At the DFT (LDA) level, NaHS (Aem2, orthorhombic) (in the unit cell of AgHS) shows a directionally averaged hole effective mass (harmonic mean) of 1.020 m0. According to DFT-PBEsol, PbMn2Cl6 (P-31m) (+2% uniaxial strain along [0001], other dimensions held) (remark: doubtful) has a directionally averaged hole effective mass (harmonic mean) of 1.245 m0.